DFT (PBEsol) run on Ag2ZnCd [I-4m2], on the lattice of Ag2ZnIn finished: in-plane ρ_0 × λ (⊥ c) = 8.451 10⁻¹⁶ Ω m²